Computed values

Calculations on the Zn interstitial at the a-SiO2/a-InGaZnO4 interface, structural model 2 (within amorphous SiO2, 0.7 Å off interface 1, attached to 4 O in charge state q = +2, to 4 O in charge state q = 0) with r²SCAN (remark: one site in one model; includes a wider rearrangement of the stack; not converged with the cell's size; the same calculation in HSE06 missed its lab check) yield a (+2/0) charge transition level above the VBM of amorphous InGaZnO4 of 1.44 eV.

Calculations on substitutional magnesium (Mg_Ga) near the interface in an amorphous HfO2-on-InGaZnO4 stack, both layers amorphous (3.1 Å into the a-InGaZnO4 from interface 1) with r²SCAN (remark: one site in one model; a metastable level in HSE06; the glass itself may hold the carrier; involves a charge at which the stack's own anions bond to each other; the same calculation in HSE06 missed its lab check) yield a (+1/0) charge transition level above the VBM of amorphous InGaZnO4 of 0.61 eV.

Calculations on a V_O complex with 2 N replacing 2 neighboring O, near the a-Al2O3/a-InGaZnO4 interface (1.2 Å into the a-Al2O3 from interface 1) with HSE06 (remark: one site in one model; the glass itself may hold the carrier; includes a wider rearrangement of the stack; an unsure charge correction; this method missed its lab check) yield a (+5/+4) charge transition level above the VBM of amorphous InGaZnO4 of 0.99 eV.